Calculated properties

* reactant complex of the gas-phase oxidative addition Cu(hfac) + HI → CuH(hfac)I, singlet; hfac: hexafluoroacetylacetonate: PBE0-D3(BJ)//ωB97X-D3(BJ) (remark: not checked against measurements) H − H(separated reactants) at 298 K -83.4 kJ/mol
* amorphous gallium-zinc oxide (2:1 Ga:Zn), O atom (bonded to 1 Ga and 2 Zn; 2.94 Å from the defect) at an O vacancy holding one H (charge +1; as H on metal; the missing O was bonded to 2 Ga and 1 Zn; nearest metals Ga at 1.6 Å, Zn at 1.9 Å, Ga at 2.1 Å, Zn at 3.4 Å and Zn at 3.7 Å): LAK on r2SCAN geometries (remark: such values missed their lab check; a learned potential made the glass) ¹⁷O C_Q -5.03 MHz
* the gas-phase silylation NbH3Cp2 + Si2H6 → NbH2(SiH3)Cp2 + SiH4: PW6B95-D3(BJ)//ωB97X-D3(BJ) (remark: not checked against measurements) enthalpy change from reactants to products at 298 K -52.4 kJ/mol
* amorphous Ga-Zn oxide (Ga:Zn = 1:5), O atom (bonded to 4 Zn; 2.51 Å from the defect) at an O vacancy with one H 2.8 Å away (charge -1; as H on metal; the missing O was bonded to 1 Ga and 2 Zn; the metals nearest to the vacant site are Zn at 1.5 Å, Ga at 1.6 Å, Zn at 1.9 Å, Zn at 3.2 Å and Zn at 3.5 Å): HSE06 on r2SCAN geometries (remark: such values missed their lab check; a learned potential made the glass; metals trap two of the electrons, and in HSE06 such forms are almost never as stable as charge +1) ¹⁷O C_Q 4.44 MHz
* H abstraction from adsorbed BH₂OC(CF₃)(CHC(CF₃)(O)), giving BHOC(CF₃)(CHC(CF₃)(O))* + H*, on Rh(100): optB88-vdW//rev-vdW-DF2 (remark: not checked against measurements; a lower, chelated state may have been missed) ΔE of reaction with adsorbates at infinite separation -0.33 eV
* orthorhombic Hf₀.₅Zr₀.₅O₂(100) film on an amorphous SiO₂ substrate, Hf atom (bonded to 6 O at 2.00 to 2.19 Å; 2.4 Å from the defect's centre; 3.4 Å into the orthorhombic Hf0.5Zr0.5O2 from the interface) at an O vacancy (charge +2; 4.5 Å into the orthorhombic Hf0.5Zr0.5O2 from the interface) in a stack: PBEsol ΔSCF on HSE06 geometries (remark: atoms' shifts narrowly missed their lab check; one small model of the interface; the alloy is an ordered stand-in; the frozen core made Hf's shifts 21% too large in test molecules) Hf 4f chemical shift relative to the same atom in the absence of the defect -0.01 eV, Hf 4f ΔBE, initial-state part (with defect minus without, same atom) -0.04 eV, final-state contribution to the Hf 4f core-level shift relative to the same atom without the defect 0.03 eV
* gaseous SiH2(C2H4), name: (ethylene)dihydridosilicon: binary-encounter-Bethe (BEB) theory on G0W0 levels//ωB97X-D3(BJ) (remark: not checked against measurements) electron impact energy at maximum σ_ion 65 eV
* Nb4N3 [I4/mmm], dissolved K, rich limits set by the pure elements or spontaneous vacancies, ignoring other compounds: r²SCAN (remark: this method missed its lab check; this route is in doubt) equilibrium Ea for Nb-vacancy-assisted diffusion from the ground-state site, Nb-rich 5.15 eV, equilibrium activation energy Q for diffusion via Nb vacancies in the N-rich limit, measured from its lowest-energy site 3.52 eV